Computed values

Q: What does SG4 give for zirconium tungsten nitride (ZrWN2) (No. 187)?
A: The DOS near EF (about ±0.4 eV) is 0.385 states/eV per atom.

Task: estimate the HSE06 hybrid DFT result for a free-standing 2D crystal of thallium zirconium selenide (Tl4ZrSe4) (No. 12) (2 layers).
Answer: electron affinity χ 3.11 eV

Q: What does DFT (PBEsol) give for Pd substituting for Au in Y2Au (Pnma) (1 in 8)?
A: The substitution energy E_sub is 0.18 eV.

Q: What does HSE06 hybrid DFT give for a Sc substitutional on Zr in intermetallic ZrIrGa2 (No. 63) (1 in 8)?
A: The DOS near EF (about ±0.4 eV) is 0.373 states/eV per atom.

Task: estimate the HSE06 hybrid DFT result for AlGa3P2NAs (No. 6) (remark: doubtful: it includes the strain energy of another functional's geometry).
Answer: enthalpy of mixing ΔH_mix from the Pm end members Ga3AlP3As and Ga3AlN3As 113.0 meV/atom

Task: estimate the HSE06 hybrid DFT result for N substituting for Ge in GeSi11 (R3) (1 in 4) (remark: doubtful).
Answer: M_tot per cell 0.260 Bohr magnetons and maximum site-projected spin moment 0.014 Bohr magnetons

Q: What does DFT (PBEsol) give for SrPdSb (I41md)?
A: The DOS near EF (about ±0.4 eV) is 0.441 states/eV per atom.

Task: estimate the r2SCAN meta-GGA result for a (010) slab of scandium telluride (Sc2Te3) (No. 71) (17.3 Å film).
Answer: surface energy σ 0.29 J/m^2

Task: estimate the r2SCAN meta-GGA result for a (100) slab of barium titanium selenide (Ba2TiSe4) (about 7 Å thick (on the ordered crystal's own axes), with Te for the outermost Se).
Answer: computed bandgap 0.00 eV

Task: estimate the revTPSS result for Al8GaInAs4Sb6 (No. 6).
Answer: absorption edge at α = 10 μm⁻¹ 2.125 eV, optical reflectivity at a wavelength of 589 nm 38.07 %, index of refraction at 589 nm 4.172, 589 nm extinction coefficient 0.446, index of refraction at 193 nm 0.913 and 193 nm extinction coefficient 2.318

Task: estimate the r2SCAN meta-GGA result for intermetallic Au2InSn (100) (No. 59) (8.5 Å film).
Answer: work function Φ 4.43 eV

Q: What does r2SCAN meta-GGA give for a Si substitutional on Al (site 2 of 3) in intermetallic Sr2AuAg3Al4 (No. 21) (1 in 12)?
A: The DOS near EF (about ±0.4 eV) is 0.423 states/eV per atom.

Task: estimate the r2SCAN+rVV10 result for intermetallic TiCuAl (11-20) (No. 187) (6.3 Å film).
Answer: DOS near EF (about ±0.2 eV) 0.914 states/eV per atom

Task: estimate the r2SCAN meta-GGA result for ε-TaN (No. 189).
Answer: DOS near EF (about ±0.4 eV) 0.089 states/eV per atom

Q: What does HSE06 hybrid DFT give for intermetallic TiTaMo4 (010) (No. 65) (14.3 Å film)?
A: The computed bandgap is 0.00 eV.

Task: estimate the DD-r2SCANH result for beryllium selenide (BeSe2) (No. 205).
Answer: computed bandgap 1.51 eV

Q: What does DFT (PBEsol) give for K substituting for Cs in CsReF8 (P4/nmm) (1 in 4)?
A: The substitution energy E_sub is 0.34 eV.

Q: What does r2SCAN meta-GGA give for Al3Co3Nb2TaLi3 (No. 44) (remark: doubtful)?
A: The conduction-band effective mass is 0.33 m_0.

Q: What does DFT (PBEsol) give for ordered KI0.75Cl0.25 (No. 221)?
A: The bulk modulus K is 14 GPa.

Task: estimate the r2SCAN meta-GGA result for a neutral missing Te atom (site 3 of 6) in hafnium zirconium platinum telluride (HfZrPtTe6) (No. 156) (36-atom cell) (remark: doubtful: the average over energy may be far from the value at the Fermi level itself, and can even change the other way).
Answer: DOS near EF (about ±0.4 eV) 0.320 states/eV per atom

Task: estimate the optPBE-vdW result for N substituting for O (4-fold site) in Zn2SiO4 (P-3m1) (12.5% N).
Answer: computed max. energy gap near EF 2.141 eV and computed ε(lowest unoccupied) − ε(highest occupied) 0.000 eV
Measurements on undoped Zn2SiO4 (willemite, R-3) find a band gap of 5.4 eV.

Q: What does optB86b-vdW give for the (100) surface of Ti2Al3 (I4/mmm) (8.3 Å film)?
A: The computed bandgap is 0.00 eV.

Task: estimate the HISS result for intermetallic CoPt2 (10-10) (No. 189) (6.3 Å film).
Answer: DOS near EF (about ±0.2 eV) 0.313 states/eV per atom, spin polarization around the Fermi energy -33.57 % and maximum site-projected spin moment 2.555 Bohr magnetons

Q: What does HSE12 give for neutral O in an interstitial position in ZnSrSbF (No. 129) (32-atom cell)?
A: The computed max. energy gap near EF is 1.222 eV and the computed ε(lowest unoccupied) − ε(highest occupied) is 1.222 eV.